Relaxed structures from a DFT study of Mg at the coincidence interface of Ru(0001) with Al-terminated α-Al2O3(0001)

They can include metastable forms and reference structures, such as a clean host or a free molecule. Learned potentials proposed many of the starting structures, and made any amorphous part.

A periodic cell (Al32MgO48Ru83), relaxed in r2SCAN with the first 28 atoms held:
164
Lattice="8.113 4.684 0 -8.113 4.684 0 0 0 24.559" pbc="T T T"
O 1.325 0.843 20.121
O 0.068 3.117 20.121
O 2.665 3.068 20.121
O -2.732 3.185 20.121
O 5.381 3.185 20.121
O -1.391 5.41 20.121
O 6.722 5.41 20.121
O -3.988 5.459 20.121
O 1.325 5.527 20.121
O 4.125 5.459 20.121
O 0.068 7.801 20.121
O 2.665 7.752 20.121
Al -1.352 2.343 20.735
Al -5.408 4.685 20.735
Al 2.705 4.685 20.735
Al -1.352 7.027 20.735
Ru 0.008 1.559 23.191
Ru 2.704 1.57 23.191
Ru -4.048 3.901 23.191
Ru -1.353 3.912 23.191
Ru 1.346 3.899 23.191
Ru 4.064 3.901 23.191
Ru 6.76 3.912 23.191
Ru -2.71 6.241 23.191
Ru 0.008 6.243 23.191
Ru 5.403 6.241 23.191
Ru 2.704 6.254 23.191
Ru 1.346 8.583 23.191
Ru -4.052 2.341 0.693
Ru -1.349 2.34 0.664
Ru 1.357 2.343 0.694
Ru -8.109 4.681 0.693
Ru -5.405 4.681 0.663
Ru -2.701 4.683 0.699
Ru 0.006 4.681 0.689
Ru 2.706 4.681 0.659
Ru 5.414 4.683 0.699
Ru -4.052 7.025 0.694
Ru -1.349 7.025 0.662
Ru 1.357 7.025 0.7
Ru -2.698 1.557 2.816
Ru 0.006 1.557 2.81
Ru -4.05 3.897 2.815
Ru -1.345 3.898 2.81
Ru 1.357 3.897 2.83
Ru 4.061 3.896 2.811
Ru -5.402 6.243 2.811
Ru -2.701 6.241 2.816
Ru 0.008 6.239 2.811
Ru 2.709 6.24 2.811
Ru -1.346 8.583 2.815
Ru 1.357 8.581 2.816
Ru -4.045 2.335 4.949
Ru -1.342 7.02 4.95
Ru 0.01 9.36 4.949
Ru -1.34 2.337 4.963
Ru 1.363 2.333 4.958
Ru -5.397 4.675 4.95
Ru -2.695 4.677 4.955
Ru 0.01 4.677 4.951
Ru 2.716 4.677 4.952
Ru 5.422 4.677 4.956
Ru -4.047 7.02 4.965
Ru 1.363 7.017 4.97
Ru 0.009 1.546 7.083
Ru -2.69 1.554 7.1
Ru -4.039 3.892 7.09
Ru -1.338 3.893 7.085
Ru 1.364 3.895 7.099
Ru 4.076 3.889 7.083
Ru -5.388 6.232 7.082
Ru -2.693 6.236 7.106
Ru 0.014 6.234 7.085
Ru 2.72 6.241 7.083
Ru -1.336 8.575 7.09
Ru 1.364 8.576 7.1
Ru -4.027 2.338 9.231
Ru -1.325 2.341 9.232
Ru 1.371 2.346 9.183
Ru -5.391 4.659 9.212
Ru -2.689 4.673 9.225
Ru 0.033 4.664 9.209
Ru 2.708 4.663 9.185
Ru 5.439 4.68 9.212
Ru -4.048 7.02 9.247
Ru -1.335 7.017 9.226
Ru 1.365 7.001 9.23
Ru 0.018 9.343 9.23
Ru -2.63 1.522 11.278
Ru 0.011 1.582 11.256
Ru -1.387 3.868 11.293
Ru -4.044 3.959 11.272
Ru 4.115 3.956 11.268
Ru -5.431 6.173 11.265
Ru -2.633 6.199 11.275
Ru 2.685 6.227 11.258
Ru 0.021 6.288 11.294
Ru 1.419 8.533 11.278
Ru -1.398 8.555 11.272
Mg 1.464 3.828 11.56
Al -4.056 7.025 13.245
Al -4.062 2.349 13.27
Al 8.107 4.685 13.268
Al -0.076 4.728 13.432
O 2.571 1.546 13.589
O 0.027 1.689 13.588
O -1.523 3.847 13.586
O 1.39 3.845 13.615
O 6.624 3.882 13.6
O -4.04 4.035 13.598
O 4.071 4.026 13.591
O 5.488 6.149 13.59
O -2.612 6.155 13.591
O 2.575 6.214 13.588
O 0.027 6.42 13.589
O 1.444 8.507 13.59
Al -1.366 2.329 14.576
Al -5.419 4.7 14.575
Al 2.69 4.691 14.579
Al -1.368 7.048 14.582
Al 1.341 2.352 14.841
Al -2.729 4.681 14.842
Al 5.394 4.686 14.839
Al 1.351 7.044 14.843
O -1.352 0.879 15.75
O -2.637 3.064 15.75
O -0.103 3.093 15.74
O -6.692 5.416 15.745
O -4.154 5.433 15.749
O 1.414 5.421 15.743
O 3.956 5.428 15.749
O -1.333 5.548 15.713
O -5.405 3.23 15.751
O 2.704 3.228 15.751
O -2.633 7.752 15.752
O -0.098 7.774 15.755
Al -0.005 0.009 16.701
Al 4.049 2.346 16.7
Al -0.005 4.688 16.709
Al 4.048 7.029 16.702
Al -1.362 2.345 17.192
Al -5.412 4.686 17.192
Al 2.703 4.685 17.193
Al -1.354 7.04 17.198
O 0.018 1.458 17.95
O -1.272 3.981 17.95
O -2.81 6.282 17.945
O 2.787 1.637 17.952
O -4.038 3.796 17.953
O 4.076 3.794 17.953
O 1.242 3.944 17.95
O 6.842 3.985 17.955
O 0.015 6.138 17.95
O 2.783 6.321 17.951
O 5.296 6.283 17.953
O 1.242 8.628 17.952
Al 1.351 2.343 19.024
Al -2.705 4.685 19.024
Al 5.407 4.686 19.026
Al 1.351 7.028 19.025
Al 0 0.002 19.28
Al -4.057 2.343 19.28
Al 4.056 2.343 19.28
Al 0 4.685 19.283

A periodic cell (Al32MgO48Ru83), relaxed in r2SCAN with the first 28 atoms held:
164
Lattice="8.113 4.684 0 -8.113 4.684 0 0 0 24.559" pbc="T T T"
O 1.325 0.843 20.121
O 0.068 3.117 20.121
O 2.665 3.068 20.121
O -2.732 3.185 20.121
O 5.381 3.185 20.121
O -1.391 5.41 20.121
O 6.722 5.41 20.121
O -3.988 5.459 20.121
O 1.325 5.527 20.121
O 4.125 5.459 20.121
O 0.068 7.801 20.121
O 2.665 7.752 20.121
Al -1.352 2.343 20.735
Al -5.408 4.685 20.735
Al 2.705 4.685 20.735
Al -1.352 7.027 20.735
Ru 0.008 1.559 23.191
Ru 2.704 1.57 23.191
Ru -4.048 3.901 23.191
Ru -1.353 3.912 23.191
Ru 1.346 3.899 23.191
Ru 4.064 3.901 23.191
Ru 6.76 3.912 23.191
Ru -2.71 6.241 23.191
Ru 0.008 6.243 23.191
Ru 5.403 6.241 23.191
Ru 2.704 6.254 23.191
Ru 1.346 8.583 23.191
Ru 0.001 0.001 0.702
Ru -4.053 2.342 0.692
Ru -1.351 2.341 0.659
Ru 1.353 2.341 0.695
Ru 4.056 2.342 0.692
Ru -5.409 4.686 0.66
Ru -2.703 4.685 0.703
Ru 0.001 4.687 0.692
Ru 2.705 4.685 0.667
Ru 5.41 4.686 0.695
Ru -1.35 7.027 0.66
Ru 1.353 7.027 0.695
Ru 0.001 1.562 2.82
Ru 2.702 1.562 2.822
Ru -4.057 3.902 2.814
Ru -1.351 3.905 2.814
Ru 1.349 3.903 2.813
Ru 4.057 3.901 2.813
Ru 6.759 3.904 2.82
Ru -2.706 6.246 2.814
Ru 0.002 6.247 2.823
Ru 2.705 6.248 2.813
Ru 5.409 6.243 2.823
Ru 1.352 8.585 2.82
Ru -1.355 2.347 4.947
Ru -5.403 4.684 4.947
Ru 2.704 4.684 4.949
Ru -1.356 7.021 4.947
Ru 0 0 4.976
Ru -4.055 2.341 4.952
Ru 1.355 2.349 4.953
Ru 4.054 2.341 4.951
Ru -2.705 4.684 4.954
Ru 0 4.686 4.952
Ru 5.402 4.684 4.952
Ru 1.356 7.021 4.952
Ru -2.704 1.562 7.099
Ru 0 1.56 7.059
Ru 2.703 1.561 7.098
Ru -4.053 3.895 7.091
Ru -1.348 3.91 7.091
Ru 1.347 3.911 7.092
Ru 4.052 3.895 7.092
Ru 6.761 3.905 7.058
Ru -2.714 6.247 7.091
Ru 0 6.246 7.099
Ru 2.712 6.246 7.092
Ru 1.35 8.587 7.059
Ru -4.053 2.341 9.246
Ru 4.054 2.341 9.246
Ru -1.367 2.36 9.23
Ru 1.369 2.361 9.229
Ru -5.384 4.689 9.23
Ru -2.704 4.685 9.228
Ru 0 4.688 9.245
Ru 2.705 4.684 9.23
Ru 5.386 4.689 9.228
Ru -1.359 7.004 9.229
Ru 1.36 7.005 9.229
Mg 0 0.001 9.33
Ru 2.624 1.52 11.282
Ru 0.003 1.724 11.341
Ru 6.62 3.826 11.341
Ru -1.401 3.883 11.28
Ru 1.398 3.878 11.28
Ru -4.048 3.956 11.279
Ru 4.058 3.957 11.28
Ru -2.661 6.214 11.279
Ru 2.659 6.22 11.281
Ru 5.485 6.198 11.282
Ru 0.004 6.336 11.282
Ru 1.491 8.505 11.341
Al 0.001 0.001 13.201
Al -4.053 2.341 13.287
Al 4.054 2.341 13.287
Al 0 4.688 13.287
O 2.574 1.523 13.585
O 0.036 1.674 13.615
O 1.444 3.812 13.595
O -1.476 3.868 13.594
O 6.647 3.879 13.616
O -4.025 4.03 13.594
O 4.091 4.029 13.595
O -2.61 6.157 13.594
O 2.58 6.213 13.595
O 5.508 6.153 13.585
O 0.032 6.378 13.585
O 1.432 8.501 13.616
Al -1.349 2.339 14.581
Al -5.413 4.684 14.581
Al 2.705 4.685 14.578
Al -1.35 7.031 14.581
Al 1.349 2.338 14.846
Al -2.704 4.685 14.841
Al 5.415 4.684 14.846
Al 1.35 7.032 14.846
O -2.629 3.065 15.744
O 2.716 3.218 15.746
O -4.144 5.43 15.744
O 1.429 5.408 15.746
O 3.969 5.428 15.746
O -1.339 5.559 15.744
O -1.346 0.884 15.762
O -0.089 3.086 15.751
O -5.396 3.22 15.751
O -6.675 5.41 15.762
O -2.627 7.749 15.751
O -0.091 7.761 15.762
Al 0.001 0.001 16.698
Al -4.056 2.344 16.7
Al 4.058 2.342 16.7
Al 0 4.684 16.7
Al -1.351 2.339 17.192
Al -5.411 4.686 17.192
Al 2.705 4.685 17.191
Al -1.348 7.029 17.192
O 0.023 1.452 17.955
O 2.792 1.637 17.955
O -4.035 3.796 17.952
O 4.078 3.794 17.952
O 1.247 3.94 17.952
O -1.268 3.976 17.952
O 6.846 3.979 17.955
O 0.022 6.133 17.955
O -2.808 6.282 17.952
O 2.789 6.319 17.952
O 5.301 6.284 17.954
O 1.246 8.624 17.955
Al 1.353 2.343 19.021
Al -2.704 4.685 19.02
Al 5.409 4.685 19.021
Al 1.353 7.027 19.021
Al 0.001 0.001 19.276
Al -4.056 2.343 19.277
Al 4.057 2.343 19.277
Al 0.001 4.684 19.277

A periodic cell (Al32MgO48Ru83), relaxed in r2SCAN with the first 28 atoms held:
164
Lattice="8.113 4.684 0 -8.113 4.684 0 0 0 24.559" pbc="T T T"
O 1.325 0.843 20.121
O 0.068 3.117 20.121
O 2.665 3.068 20.121
O -2.732 3.185 20.121
O 5.381 3.185 20.121
O -1.391 5.41 20.121
O 6.722 5.41 20.121
O -3.988 5.459 20.121
O 1.325 5.527 20.121
O 4.125 5.459 20.121
O 0.068 7.801 20.121
O 2.665 7.752 20.121
Al -1.352 2.343 20.735
Al -5.408 4.685 20.735
Al 2.705 4.685 20.735
Al -1.352 7.027 20.735
Ru 0.008 1.559 23.191
Ru 2.704 1.57 23.191
Ru -4.048 3.901 23.191
Ru -1.353 3.912 23.191
Ru 1.346 3.899 23.191
Ru 4.064 3.901 23.191
Ru 6.76 3.912 23.191
Ru -2.71 6.241 23.191
Ru 0.008 6.243 23.191
Ru 5.403 6.241 23.191
Ru 2.704 6.254 23.191
Ru 1.346 8.583 23.191
Ru 0.002 0.001 0.688
Ru -4.055 2.343 0.695
Ru -1.351 2.344 0.659
Ru 1.354 2.343 0.707
Ru 4.057 2.344 0.689
Ru -5.409 4.685 0.658
Ru -2.701 4.684 0.697
Ru 0.001 4.684 0.688
Ru 2.705 4.684 0.659
Ru 5.408 4.684 0.697
Ru -1.351 7.027 0.666
Ru 1.353 7.029 0.697
Ru -0.001 1.559 2.818
Ru 2.706 1.562 2.817
Ru -6.763 3.905 2.82
Ru -4.055 3.903 2.812
Ru -1.35 3.904 2.82
Ru 1.35 3.905 2.817
Ru 4.055 3.901 2.82
Ru 6.759 3.905 2.811
Ru -2.706 6.243 2.811
Ru 0.002 6.245 2.812
Ru 2.703 6.247 2.812
Ru 5.407 6.244 2.812
Ru -1.361 2.344 4.943
Ru -5.407 4.676 4.943
Ru -0.006 4.69 4.944
Ru 2.71 4.69 4.944
Ru -4.048 7.028 4.944
Ru -1.353 7.026 4.948
Ru 4.056 7.025 4.948
Ru -0.003 9.359 4.944
Ru 1.352 2.342 4.978
Ru -2.704 4.684 4.956
Ru 5.408 4.684 4.955
Ru 1.352 7.027 4.956
Ru -0.009 1.552 7.042
Ru 1.348 3.915 7.043
Ru -5.398 6.242 7.042
Ru -6.763 3.909 7.098
Ru -4.054 3.901 7.093
Ru -1.347 3.903 7.098
Ru 4.053 3.898 7.099
Ru 6.758 3.904 7.092
Ru -2.705 6.243 7.092
Ru 0.001 6.246 7.092
Ru 2.703 6.249 7.092
Ru 5.405 6.242 7.093
Ru -4.057 2.342 9.248
Mg 1.352 2.342 9.214
Ru -1.371 2.35 9.228
Ru 4.073 2.354 9.247
Ru -5.407 4.664 9.229
Ru -2.706 4.685 9.227
Ru -0.019 4.692 9.247
Ru 2.72 4.697 9.228
Ru 5.41 4.685 9.228
Ru -1.353 7.026 9.233
Ru 1.353 7.024 9.227
Ru 0.001 9.347 9.247
Ru -0.023 1.589 11.308
Ru -6.705 3.877 11.28
Ru -1.403 3.869 11.281
Ru 1.387 3.911 11.308
Ru 6.701 3.879 11.281
Ru -4.053 3.978 11.281
Ru 4.051 3.965 11.28
Ru -5.42 6.212 11.308
Ru -2.653 6.205 11.28
Ru 2.64 6.212 11.282
Ru 5.471 6.207 11.282
Ru 0.01 6.309 11.279
Al -0.003 0.017 13.287
Al -4.056 2.343 13.282
Al 0.017 4.68 13.288
Al -4.068 7.015 13.288
O 2.568 1.534 13.632
O 0.045 1.694 13.632
O 1.445 3.8 13.632
O -1.472 3.87 13.585
O 6.637 3.87 13.59
O -4.025 4.032 13.595
O 4.089 4.025 13.585
O -2.612 6.155 13.591
O 2.579 6.209 13.595
O 5.504 6.156 13.595
O 0.034 6.371 13.59
O 1.442 8.5 13.585
Al -1.35 2.345 14.583
Al -5.412 4.685 14.583
Al 2.707 4.682 14.583
Al -1.352 7.027 14.573
Al -2.705 4.686 14.841
Al 5.411 4.685 14.84
Al 1.352 7.025 14.84
Al 1.353 2.343 14.863
O -2.627 3.068 15.745
O -5.398 3.217 15.745
O 3.971 5.427 15.745
O -1.34 5.562 15.745
O -2.626 7.749 15.746
O -0.089 7.769 15.745
O -1.343 0.877 15.753
O -0.095 3.085 15.767
O 2.72 3.225 15.767
O -6.68 5.402 15.767
O -4.143 5.425 15.753
O 1.431 5.411 15.753
Al -4.056 2.343 16.698
Al 0 4.687 16.703
Al 8.111 4.683 16.703
Al -4.053 7.026 16.703
Al -1.349 2.345 17.193
Al -5.411 4.686 17.193
Al 2.705 4.681 17.193
Al -1.352 7.027 17.189
O 0.022 1.451 17.957
O 2.791 1.636 17.957
O -4.036 3.794 17.953
O 4.081 3.795 17.956
O 1.246 3.942 17.957
O -1.269 3.98 17.956
O 6.846 3.976 17.953
O 0.021 6.137 17.953
O -2.808 6.283 17.953
O 2.791 6.318 17.952
O 5.304 6.284 17.952
O 1.246 8.622 17.956
Al 1.353 2.343 19.022
Al -2.704 4.685 19.021
Al 5.41 4.685 19.021
Al 1.353 7.026 19.021
Al 0.001 0.001 19.278
Al -4.056 2.343 19.276
Al 4.057 2.343 19.278
Al 0 4.685 19.278

A periodic cell (Al32MgO48Ru83), relaxed in r2SCAN with the first 28 atoms held:
164
Lattice="8.113 4.684 0 -8.113 4.684 0 0 0 24.559" pbc="T T T"
O 1.325 0.843 20.121
O 0.068 3.117 20.121
O 2.665 3.068 20.121
O -2.732 3.185 20.121
O 5.381 3.185 20.121
O -1.391 5.41 20.121
O 6.722 5.41 20.121
O -3.988 5.459 20.121
O 1.325 5.527 20.121
O 4.125 5.459 20.121
O 0.068 7.801 20.121
O 2.665 7.752 20.121
Al -1.352 2.343 20.735
Al -5.408 4.685 20.735
Al 2.705 4.685 20.735
Al -1.352 7.027 20.735
Ru 0.008 1.559 23.191
Ru 2.704 1.57 23.191
Ru -4.048 3.901 23.191
Ru -1.353 3.912 23.191
Ru 1.346 3.899 23.191
Ru 4.064 3.901 23.191
Ru 6.76 3.912 23.191
Ru -2.71 6.241 23.191
Ru 0.008 6.243 23.191
Ru 5.403 6.241 23.191
Ru 2.704 6.254 23.191
Ru 1.346 8.583 23.191
Ru 0.001 0.001 0.689
Ru -4.055 2.344 0.689
Ru -1.351 2.343 0.668
Ru 1.353 2.344 0.694
Ru 4.058 2.343 0.695
Ru -5.406 4.684 0.661
Ru -2.704 4.684 0.694
Ru 0.002 4.684 0.689
Ru 2.704 4.684 0.661
Ru 5.411 4.684 0.694
Ru -1.351 7.029 0.661
Ru 1.353 7.027 0.701
Ru 0.002 1.56 2.817
Ru 2.704 1.562 2.811
Ru -6.761 3.903 2.812
Ru -4.054 3.902 2.821
Ru -1.352 3.906 2.816
Ru 1.349 3.902 2.82
Ru 4.056 3.902 2.812
Ru 6.761 3.907 2.821
Ru -2.705 6.246 2.812
Ru 0 6.245 2.812
Ru 2.704 6.246 2.812
Ru 5.406 6.244 2.817
Ru 1.361 2.344 4.949
Ru 4.056 2.342 4.948
Ru -2.71 4.691 4.949
Ru 0.005 4.691 4.944
Ru 2.703 4.683 4.949
Ru 5.405 4.675 4.949
Ru 4.047 7.027 4.944
Ru 0.003 9.36 4.944
Ru -1.353 2.342 4.973
Ru -5.407 4.684 4.951
Ru -1.352 7.028 4.95
Ru 1.352 7.026 4.953
Ru 0.009 1.553 7.042
Ru -1.35 3.915 7.042
Ru 5.397 6.242 7.043
Ru -6.76 3.904 7.092
Ru -4.053 3.899 7.098
Ru 1.346 3.903 7.098
Ru 4.051 3.902 7.093
Ru 6.764 3.909 7.097
Ru -5.406 6.242 7.092
Ru -2.704 6.249 7.093
Ru -0.002 6.246 7.091
Ru 2.704 6.243 7.091
Mg -1.352 2.342 9.219
Ru 4.056 2.342 9.247
Ru -4.075 2.354 9.247
Ru 1.372 2.35 9.227
Ru -5.409 4.685 9.228
Ru -2.721 4.696 9.227
Ru 0.019 4.694 9.247
Ru 2.705 4.685 9.229
Ru 5.406 4.663 9.226
Ru -1.352 7.026 9.228
Ru 1.352 7.026 9.232
Ru -0.002 9.348 9.247
Ru 2.64 1.528 11.282
Ru 0.036 1.586 11.309
Ru -6.704 3.875 11.279
Ru -1.39 3.921 11.309
Ru 1.397 3.861 11.28
Ru 6.702 3.886 11.281
Ru -4.042 3.964 11.28
Ru 4.06 3.977 11.282
Ru -2.642 6.206 11.281
Ru 2.65 6.212 11.281
Ru 5.413 6.204 11.309
Ru -0.002 6.31 11.28
Al 0.005 0.016 13.29
Al 4.058 2.342 13.279
Al -0.015 4.68 13.289
Al 4.069 7.015 13.289
O 2.579 1.529 13.597
O 0.029 1.696 13.63
O 1.442 3.816 13.584
O -1.482 3.861 13.63
O 6.64 3.87 13.584
O -4.024 4.025 13.584
O 4.092 4.03 13.597
O -2.612 6.153 13.597
O 2.581 6.212 13.591
O 5.512 6.155 13.63
O 0.034 6.37 13.591
O 1.444 8.497 13.591
Al -1.351 2.343 14.603
Al -5.406 4.683 14.575
Al 2.703 4.684 14.575
Al -1.351 7.029 14.575
Al 1.349 2.342 14.848
Al -2.701 4.682 14.848
Al 5.41 4.688 14.848
Al 1.353 7.027 14.838
O -5.395 3.218 15.745
O 2.714 3.22 15.748
O -4.144 5.425 15.748
O 1.428 5.407 15.745
O -2.625 7.751 15.747
O -0.088 7.771 15.745
O -1.342 0.875 15.768
O -2.627 3.068 15.768
O -0.085 3.084 15.768
O -6.678 5.404 15.754
O 3.964 5.425 15.754
O -1.34 5.566 15.754
Al -4.057 2.342 16.703
Al 4.057 2.343 16.698
Al -8.111 4.683 16.703
Al 0.001 4.686 16.703
Al -1.351 2.343 17.202
Al -5.409 4.685 17.189
Al 2.706 4.685 17.189
Al -1.352 7.026 17.189
O 0.023 1.451 17.959
O 2.79 1.636 17.952
O -4.037 3.794 17.956
O 4.079 3.793 17.952
O 1.249 3.943 17.956
O -1.267 3.979 17.959
O 6.847 3.975 17.956
O 0.023 6.137 17.953
O -2.811 6.283 17.952
O 2.788 6.32 17.953
O 5.301 6.282 17.959
O 1.247 8.623 17.953
Al 1.353 2.343 19.021
Al -2.704 4.685 19.021
Al 5.409 4.684 19.021
Al 1.353 7.027 19.021
Al 0.001 0.001 19.278
Al -4.056 2.343 19.278
Al 4.057 2.343 19.276
Al 0.001 4.685 19.278

A periodic cell (Al32MgO48Ru84), relaxed in r2SCAN with the first 28 atoms held:
165
Lattice="8.113 4.684 0 -8.113 4.684 0 0 0 24.559" pbc="T T T"
O 1.325 0.843 20.121
O 0.068 3.117 20.121
O 2.665 3.068 20.121
O -2.732 3.185 20.121
O 5.381 3.185 20.121
O -1.391 5.41 20.121
O 6.722 5.41 20.121
O -3.988 5.459 20.121
O 1.325 5.527 20.121
O 4.125 5.459 20.121
O 0.068 7.801 20.121
O 2.665 7.752 20.121
Al -1.352 2.343 20.735
Al -5.408 4.685 20.735
Al 2.705 4.685 20.735
Al -1.352 7.027 20.735
Ru 0.008 1.559 23.191
Ru 2.704 1.57 23.191
Ru -4.048 3.901 23.191
Ru -1.353 3.912 23.191
Ru 1.346 3.899 23.191
Ru 4.064 3.901 23.191
Ru 6.76 3.912 23.191
Ru -2.71 6.241 23.191
Ru 0.008 6.243 23.191
Ru 5.403 6.241 23.191
Ru 2.704 6.254 23.191
Ru 1.346 8.583 23.191
Ru -1.351 2.344 0.643
Ru -5.408 4.685 0.643
Ru 2.705 4.684 0.643
Ru -1.351 7.027 0.641
Ru 0.001 0.001 0.669
Ru -4.055 2.343 0.666
Ru 1.353 2.343 0.674
Ru 4.058 2.344 0.669
Ru -2.704 4.685 0.672
Ru 0.001 4.685 0.669
Ru 5.41 4.685 0.672
Ru 1.353 7.027 0.672
Ru -2.705 1.562 2.768
Ru 0.001 1.561 2.772
Ru 2.703 1.564 2.772
Ru -6.763 3.905 2.769
Ru -4.057 3.903 2.768
Ru -1.351 3.904 2.77
Ru 1.35 3.902 2.772
Ru 4.055 3.902 2.77
Ru 6.76 3.904 2.769
Ru -2.706 6.246 2.769
Ru 0 6.245 2.769
Ru 2.704 6.246 2.768
Ru -4.056 2.343 4.884
Ru -1.355 2.344 4.886
Ru 1.352 2.343 4.906
Ru 4.058 2.345 4.889
Ru -5.408 4.682 4.886
Ru -2.708 4.685 4.886
Ru -0.003 4.686 4.889
Ru 2.706 4.687 4.885
Ru 5.411 4.688 4.886
Ru -1.352 7.027 4.885
Ru 1.354 7.024 4.886
Ru 0.001 9.366 4.888
Ru -0.02 1.551 6.996
Ru -4.046 3.895 7.008
Ru -1.363 3.91 6.996
Ru 1.352 3.926 6.996
Ru 4.067 3.91 6.996
Ru 6.75 3.898 7.004
Ru -5.39 6.235 6.995
Ru -2.694 6.24 7.004
Ru 5.395 6.241 7.008
Ru 0 6.258 7.004
Ru 2.706 6.26 7.008
Ru 1.352 8.576 6.996
Ru 1.352 2.343 9.05
Ru -1.382 2.364 9.084
Ru 4.097 2.367 9.098
Ru -5.412 4.649 9.084
Ru -2.712 4.682 9.137
Ru -0.041 4.708 9.098
Ru 2.738 4.7 9.084
Ru 5.41 4.694 9.137
Ru -1.352 7.027 9.133
Ru 1.36 7.022 9.137
Ru 0 9.322 9.099
Ru -4.056 2.343 9.161
Ru -0.05 1.509 11.01
Ru 1.331 3.973 11.01
Ru -5.338 6.231 11.01
Ru -2.629 1.531 11.212
Ru -6.712 3.913 11.199
Ru -1.369 3.857 11.199
Ru 4.025 3.943 11.2
Ru 6.699 3.891 11.206
Ru -4.066 3.985 11.21
Ru -2.663 6.2 11.204
Ru 2.64 6.197 11.211
Ru 0.019 6.307 11.204
Mg 1.353 2.343 12.813
Al 0.017 4.708 13.235
Al 8.086 4.688 13.236
Al -4.044 7.002 13.236
Al -4.056 2.343 13.25
O -1.434 3.848 13.619
O -6.67 3.861 13.619
O 6.615 3.867 13.577
O -4.036 4.038 13.589
O 4.05 4.005 13.619
O -2.598 6.138 13.578
O 2.58 6.198 13.589
O 5.514 6.163 13.589
O 0.041 6.393 13.578
O 0.083 1.58 13.936
O 2.648 1.626 13.937
O 1.327 3.824 13.937
Al -1.369 2.338 14.648
Al -5.395 4.673 14.649
Al 2.709 4.703 14.649
Al -1.352 7.027 14.565
Al -2.696 4.683 14.842
Al 5.403 4.68 14.842
Al 1.351 7.035 14.842
Al 1.353 2.343 15.289
O -1.388 0.867 15.821
O -2.643 3.076 15.762
O -5.397 3.201 15.762
O -4.111 5.391 15.821
O 3.985 5.437 15.762
O 1.445 5.455 15.821
O -1.332 5.568 15.752
O -2.625 7.74 15.752
O -0.098 7.774 15.752
O -0.148 3.077 15.924
O 2.739 3.276 15.924
O -6.645 5.361 15.924
Al -4.056 2.343 16.706
Al -0.005 4.724 16.736
Al -4.019 7.012 16.736
Al -0.031 9.344 16.736
Al -1.357 2.352 17.247
Al -5.413 4.676 17.247
Al 2.715 4.686 17.247
Al -1.352 7.027 17.185
O 0.017 1.442 17.993
O 2.8 1.637 17.993
O -4.036 3.787 17.979
O 4.102 3.799 17.994
O 1.241 3.95 17.993
O -1.283 3.995 17.993
O 6.842 3.965 17.972
O 0.013 6.146 17.973
O -2.797 6.286 17.972
O 2.797 6.323 17.979
O 5.297 6.287 17.979
O 1.239 8.602 17.993
Al 1.353 2.343 19.04
Al -2.704 4.686 19.027
Al 5.411 4.684 19.027
Al 1.352 7.026 19.027
Al -4.056 2.343 19.281
Al 4.059 2.347 19.288
Al -0.004 4.685 19.288
Al 0.003 9.365 19.288
